First-principles data

Crystal, Symmetry, System, Theory, "Four-phonon contribution to the total scattering rate of heat-carrying phonons at 300 K (BTE, r2SCAN) [%]", "Phonon mean free path at 50% cumulative lattice thermal conductivity at 300 K (BTE, r2SCAN) [nm]"
Pd3Tl, P63/mmc, temperature: 300, DFT-r2SCAN, 13.0, 6.3